DFT results

We ran mBEEF on trigonal WZrSe3Te (P3m1) (remark: doubtful: it includes the strain energy of another functional's geometry) and found that its formation energy is -0.7 eV per atom.
When trigonal Zr3C2N (P-3m1) is calculated with r²SCAN, the formation energy is -1.4 eV per atom.
We ran RPA@r²SCAN on cubic ordered Zn0.75Cd0.25O (Pm-3m) and found that its formation energy is -1.4 eV per atom.
We ran r²SCAN on tetragonal Na4K2Rb2Se3S (I4mm) and found that its formation energy is -1.3 eV per atom.